mBJ predicts that Ca2GaSbO6 [C2/m, monoclinic] has a theoretical energy band gap of 4.03 eV.